| Compound | Case | Theory | Remark | Stable charge state q for all Fermi levels in the 4H-SiC gap [e] |
|---|---|---|---|---|
| Si dangling bond (backed by two C and one N) with added SH near the interface of nitrided SiO2 on 4H-SiC(11-20) | 0.7 Å into the 4H-SiC from interface 2 | HISS | one site in one model; shallow levels aren't counted; a lower structure may be missing | 0.00 |